DFT results

At the scalar-relativistic r2SCAN level, a single gas-phase pair of neutral N and Ni atoms (lowest electronic state found, spin-unrestricted) shows a net number of unpaired spins (0.125 Å apart) of 1, a net number of unpaired spins (0.15 Å apart) of 1, a net number of unpaired spins (0.2 Å apart) of 1, a net number of unpaired spins (0.25 Å apart) of 1, a net number of unpaired spins (0.3 Å apart) of 1 and a net number of unpaired spins (0.35 Å apart) of 1.

At the LAK on r2SCAN geometries level, an In atom (bonded to 5 O; to 6 O without the defect; 2.28 Å from the defect) at an O vacancy (charge 0; the missing O was bonded to 3 In and 1 Zn; nearest metals In at 1.7 Å, Zn at 1.7 Å, In at 2.3 Å, In at 2.6 Å and Ga at 3.6 Å) in InGaZnO4 in the amorphous state (remark: such values missed their lab check, which had only other elements; a learned potential made the glass; the sign means little, as η is near 1) shows a quadrupole coupling C_Q of ¹¹⁵In of -195 MHz.

At the rev-vdW-DF2 level, CHC on I-precovered Rh(111) (3.0 I/nm²) (1.01 nm² cell) (remark: this method missed its lab check on clean surfaces) shows a formation energy (against CH4(g) and H2(g)) of 2.57 eV and a change in adsorption energy from the clean surface (positive if weaker) of 0.13 eV.

At the one-shot HSE06 on r2SCAN+rVV10 orbitals and geometries level, a t-Hf0.5Zr0.5O2 (100) slab in vacuum (P42/nmc, 8 cation layers) (indexed on a 3.6 × 3.6 × 5.2 Å cell, Hf and Zr in alternate planes, with 5 H2O taken up on each face per 37 Å² cell) (remark: not checked against measurements; some molecules are loosely bound and turn easily; sensitive to the arrangement of H; the k-mesh can miss a band edge) shows an ionisation energy (face with the higher vacuum level) of 6.87 eV, an ionisation energy (face with the lower vacuum level) of 6.20 eV, an electron affinity (face with the higher vacuum level) of 1.22 eV, an electron affinity (face with the lower vacuum level) of 0.56 eV and a calculated band gap (counting any surface states) of 5.64 eV.

At the B3LYP-D4/C-PCM level, the second intermediate in the aqueous cleavage of the Si-N bond of Si(OH)3-NHSiH3 (a cluster model of silicon nitride) by water (helped by NH4⁺) (3 further explicit waters, etchant at 1 mol/L, associative path; at this point: adduct) shows a Si-N distance (bond to the leaving group) of 2.024 Å.

At the r2SCAN+rVV10 level, a Cl atom (bonded to Mo, and to 2 Ru of the surface; one of 2 alike) of intact adsorbed MoCl5 on adsorbate-free Ru(0001) (coverage 0.99 per nm²) shows a bond length Cl-Mo of 2.59 Å, a shortest bond length Cl-Ru (to the surface) of 2.47 Å, a longest bond length Cl-Ru (to the surface) of 2.55 Å and a height above the adsorbate-free surface's top heavy atom of 2.1 Å.

At the r2SCAN+rVV10 level, the reaction P-O + H2 → P-H + H-O of one molecule with one P-O bond in PSG with a cation fraction P/(P + Si) of 1/9 (model Si32P4O74) (at one 1.55 Å bond picked for a low transition state, with the attacked P bonded to 4 O, and the leaving O to 1 P and 1 Si at an angle of 147° to the bond) (remark: the glass is a bond-switching model) shows a zero-point correction to the energy of the molecule beside the bond before it reacts (relative to the free gas and the empty glass) of 0.09 eV and a zero-point correction to the reaction energy (from the free gas and the empty glass) of 0.29 eV.

At the DD-PBE0 level, a substitutional nitrogen impurity (N_O) in amorphous In-Ga-Zn-O of composition In:Ga:Zn = 1:1:4 (at an O site originally bonded to Zn at 1.91 Å, Zn at 1.95 Å, Zn at 1.96 Å, In at 2.18 Å) (remark: a learned potential made the glass; not checked against measurements, and a related check on crystals missed; a single hole may be bound too weakly; one site in one model) shows a transition level below conduction band (+1/0) of 1.52 eV, a transition level below conduction band (0/-1) of 0.93 eV, a transition level above valence band (+1/0) of 1.77 eV and a transition level above valence band (0/-1) of 2.36 eV.

According to ωB97M-V/SMD//B3LYP-D4 with no outer waters, the aqueous conversion of [SrCl(H2O)7]⁺ (square antiprismatic, singlet) to [SrCl(H2O)6]⁺ (pentagonal bipyramidal, singlet) (balanced by liquid water) (remark: not checked against measurements) has a standard Gibbs energy change at 25 °C of -0.4 kJ/mol.

At the LAK on r2SCAN geometries level, an O atom (bonded to 3 Ga; 3.53 Å from the defect) at interstitial H (charge -1; as a hydroxyl; nearest metals Ga at 2.4 Å, Ga at 2.7 Å, Ga at 2.8 Å, Ga at 2.9 Å and Ga at 3.1 Å) in Ga2O3 in the amorphous state (remark: such values missed their lab check; a learned potential made the glass; metals trap two of the electrons, and in HSE06 such forms are almost never as stable as charge +1; the sign means little, as η is near 1) shows a quadrupole coupling C_Q of ¹⁷O of -4.16 MHz.

At the PBE0-D3(BJ)/SMD//B3LYP-D4 with 12 explicit outer waters level, the complex formation equilibrium NH3 + [Pt(H2O)4]²⁺ ⇌ [Pt(NH3)(H2O)3]²⁺ + H2O in aqueous medium (remark: the same calculation in ωB97M-V/SMD missed its lab check; the method's mean absolute error on like measurements is 2.2 log units) shows a log10 of the binding constant at 25 °C of 13.8.

At the ωB97M-V//r2SCAN+rVV10 level, the reaction Zr(NMe2)4 → Zr(NMe2)3* + NMe2* (Zr(NMe2)4 = tetrakis(dimethylamido)zirconium) at a full inhibitor layer of (dimethylamino)trimethylsilane (bound by SiMe3(NMe2) + H* → SiC3H9* + C2H7N; 3.0 per nm²), less one molecule per cell, on hydroxylated monoclinic ZrO2(-111) with 4.5 bridging OH nm⁻² (1.33 nm² cell) (remark: not checked against measurements; from a constrained structure, not a true saddle; other bonds change too) shows a transition-state energy (relative to the separated reactants) of -0.47 eV, an activation barrier (from the adsorbed state) of 1.01 eV and a shift of the transition-state energy by the inhibitor (inhibited less uninhibited surface, each at its best site) of 1.42 eV.

According to PBE0-D3(BJ) on r2SCAN+rVV10 geometries, the reaction Si-O + H2O → Si-OH + H-O of one molecule with one Si-O bond in Al2SiO5 in the amorphous state (at one 1.61 Å bond picked for a low product, with the attacked Si bonded to 4 O, and the leaving O to 1 Si and 1 Al at an angle of 113° to the bond) (remark: not checked against measurements; a learned potential made the glass; other bonds change too; the search is unsure in glasses with a metal) has an energy of the molecule beside the bond before it reacts (relative to the free gas and the empty glass) of -1.63 eV.

At the PBE0-D3(BJ)//ωB97X-D3(BJ) level, the AlBr2⁻ + I dissociation channel of electron attachment to an isolated AlBr2I molecule (remark: not checked against measurements) shows a thermochemical threshold energy at 0 K of 0.96 eV.

At the PBEsol on r2SCAN geometries level, an extra Ru atom in hydrogenated amorphous silicon carbonitride (SiCN:H) with 39% H (Fermi level at mid-gap) (remark: not checked against measurements; the glass is a bond-switching model) shows a most stable charge state of 0.00 e.

According to harmonic transition-state theory on RPBE//rev-vdW-DF2, formation of NH2* and OH* from NH3* and O* on Ni-terminated δ-Ni2Si(100), axes chosen so that b < a < c has a log10 of the forward rate constant in s⁻¹ (200 °C, per site at unit coverages) of 3.6, a log10 of the forward rate constant in s⁻¹ (300 °C, per site at unit coverages) of 5.0, a log10 of the forward rate constant in s⁻¹ (400 °C, per site at unit coverages) of 5.9 and a log10 of the backward rate constant in s⁻¹ (300 °C, per site at unit coverages) of 7.7.

At the rev-vdW-DF2 level, the band of the antisymmetric deformation of CH3 bonded to Si (6 modes per cell) at the reacting site after the step O-H* + SiMe3(NMe2) → O-SiMe3* + HNMe2 on hydroxylated (-111)-oriented monoclinic HfO2 surface with 2.3 × 10¹⁴ terminal and 2.3 × 10¹⁴ bridging OH per cm² (1.3 nm² cell) (remark: not checked against measurements; the product may have lower forms) shows an infrared intensity (per cell, field normal to the surface) of 8.8 km/mol.

At the DFT (r2SCAN) level, an O atom (bonded to 3 In and 1 Zn; 3.47 Å from the defect) at interstitial H (charge +1; as a hydroxyl; nearest metals Zn at 2.6 Å, In at 2.7 Å, Zn at 2.8 Å, In at 2.9 Å and In at 3.2 Å) in amorphous ternary oxide containing indium and zinc in a mole ratio of 5 to 1 (remark: such values missed their lab check; a learned potential made the glass) shows a quadrupole coupling C_Q of ¹⁷O of -1.09 MHz and a field-gradient asymmetry η of 0.49.

According to DFT (r2SCAN), AlN (wurtzite), Mg content 8.33% and Ti content 8.33% of cation sites ((0001) film at 0% biaxial strain, one quasi-random Al40Mg4Ti4N48 cell) (remark: the same calculation in r2SCAN+rVV10 missed its lab check) has an electromechanical coupling kt² of 9.4 %.

At the hybrid DFT (HSE06) level, O_P in zincblende indium(III) phosphide (charge 0, spin 1/2, about Td symmetry, nucleus: P with 4 In at 2.56 to 2.57 Å, 8.32 Å from the atom with the most spin, mean of 12 alike) shows a net spin on the atom (in its Voronoi cell) of 0.006 electrons, a net s spin on the atom (in its PAW sphere) of 0.001 electrons and a net p spin on the atom (in its PAW sphere) of 0.003 electrons.

According to optB88-vdW//r2SCAN+rVV10, the reaction [C2H3O2]* + HfCp(NMe2)3 → NMe2* + [C2H3O2]Hf(C5H5)(NMe2)2 (HfCp(NMe2)3 = (cyclopentadienyl)tris(dimethylamido)hafnium) at a full inhibitor layer of acetic acid (bound by AcOH + OH* → C2H3O2* + H2O; 3.4 per nm²), less one molecule per cell, on amorphous SiO2 surface bearing 4.1 OH groups per nm² (1.45 nm² cell) (remark: not checked against measurements; one patch of a glass that a learned potential made; the separated products may be too high; the slab has a lower form) has a reaction energy (from the separated reactants to the separated products) of -0.36 eV.

At the PBE0-D3(BJ)//ωB97X-D3(BJ) level, the gas-phase dissociative ionization e⁻ + CHF2CN → CHF2⁺ + CN + 2 e⁻ (parent molecule: difluoroacetonitrile) shows a thermochemical threshold energy at 0 K of 13.64 eV.

According to HSE06 on r2SCAN geometries, an O atom (bonded to 1 In and 3 Ga; 2.64 Å from the defect) at an O vacancy holding one H (charge -1; as H on metal; the missing O was bonded to 1 In and 3 Ga; nearest metals In at 2.0 Å, Ga at 2.1 Å, Ga at 2.2 Å, Ga at 2.4 Å and Ga at 3.2 Å) in amorphous In-Ga oxide (In:Ga = 1:2) (remark: such values missed their lab check; a learned potential made the glass; metals trap two of the electrons, and in HSE06 such forms are almost never as stable as charge +1) has a quadrupole coupling C_Q of ¹⁷O of 4.15 MHz.

According to r2SCAN+rVV10, the 180° domain boundary on (10-10) in wurtzite MgS (the zigzag inversion boundary IDB*, at +3% biaxial strain across the polar axis) (remark: this method missed its lab check) has an expansion across the wall of 6 pm.

According to r2SCAN on r2SCAN+rVV10 geometries, a surface Ir atom (bonded to O and 9 Ir, and to In of the adsorbate; 1.2 Å below the adsorbate-free surface's top heavy atom; one of 3 alike) beside reacted InMe3 (split into CH3In (on Ir) and 2 × CH3 (on Ir)) on p(2×2)-O/Ir(111) (0.25 ML, fcc hollow) (coverage 0.98 per nm²) (remark: other products may be lower) has a Bader charge of Ir (ground state) of 0.06 e and a Bader charge of Ir (with the core hole, counting its charge) of -0.08 e.

According to LAK on r2SCAN geometries, an O atom (bonded to 2 In, 1 Ga and 1 Zn; 3.58 Å from the defect) at an O vacancy holding one H (charge +1; as H on metal; the missing O was bonded to 1 In and 2 Ga; nearest metals Ga at 1.7 Å, Ga at 1.9 Å, In at 2.2 Å, Ga at 3.4 Å and In at 3.4 Å) in amorphous In-Ga-Zn oxide (In:Ga:Zn = 1:4:1) (remark: such values missed their lab check; a learned potential made the glass) has a quadrupole coupling C_Q of ¹⁷O of -3.46 MHz.

At the DFT (r2SCAN) level, a Zn atom (neighbours O at 1.97, 1.98, 2.00 and 2.16 Å; nearest metal Zn at 2.83 Å; 2.3 Å from the defect) at an O vacancy (charge +2; the missing O was bonded to 2 In and 2 Zn; nearest metals Zn at 2.3 Å, In at 2.5 Å, Zn at 2.6 Å, In at 3.1 Å and In at 3.3 Å) in amorphous In-Ga-Zn oxide (In:Ga:Zn = 4:2:3) (remark: such values missed their lab check; a learned potential made the glass; the sign means little, as η is near 1) shows a quadrupole coupling C_Q of ⁶⁷Zn of -12.2 MHz and a field-gradient asymmetry η of 0.90.

According to r2SCAN+rVV10, a free-standing (112)-oriented anatase TiO2 film (I41/amd, 6 cation layers thick) (with 1 × (O added as a peroxide) on each face per 29 Å² cell) (remark: not checked against measurements) has a mean cation Bader charge in cation layer 1 (counted from the surface, mean of both faces) of 2.24 e, a mean cation Bader charge in cation layer 2 (counted from the surface, mean of both faces) of 2.35 e and a mean cation Bader charge in cation layer 3 (counted from the surface, mean of both faces) of 2.35 e.

At the LAK on r2SCAN geometries level, an O atom (bonded to 1 In, 1 Ga and 1 Zn at 1.85 to 2.11 Å) in non-crystalline In–Ga–Zn oxide with [In]:[Ga]:[Zn] = 1:3:2 (defect-free, quenched sample 2) (remark: such values missed their lab check; a learned potential made the glass) shows a quadrupole coupling C_Q of ¹⁷O of 4.67 MHz.

According to hybrid DFT (HSE06), Fe_C in carbon (C) in #227 (net spin 1 μB at charge +1 and 0 μB at charge 0) (remark: such barriers missed their lab check, and real ones can be far lower) has a classical capture barrier from the configuration-coordinate curves (hole capture at charge 0) of 0.46 eV and a Marcus capture barrier (hole capture at charge 0) of 0.38 eV.

At the r2SCAN on r2SCAN+rVV10 geometries level, an O atom (bonded to C, and to Mg of the surface; O-C 1.24 Å, O-surface Mg 2.10 Å) of intact adsorbed W(CO)6 on bare (100) face of MgO (coverage 0.71 per nm²) shows a Bader charge of O (ground state) of -1.27 e, a Bader charge of O (with the core hole, counting its charge) of -0.77 e and an adsorbate's gain of Bader electrons with the core hole (which overstates the charge transfer) of 0.21.

At the RPBE level, a 6-atom Co cluster on Ta(110) (lowest form found, unreacted with the surface) (remark: the same calculation in r2SCAN+rVV10 missed its lab check; its magnetic state differs between methods) shows a binding energy per atom against isolated adatoms (positive if bound) of -0.04 eV, an energy to detach one atom as an isolated adatom of -0.02 eV, an energy per atom relative to the bulk metal of 0.02 eV, a binding energy per atom against free atoms (positive if bound) of 4.33 eV, an energy to split into adsorbed clusters of 4 and 2 atoms of 0.11 eV and an energy to split into adsorbed clusters of 3 and 3 atoms of 0.26 eV.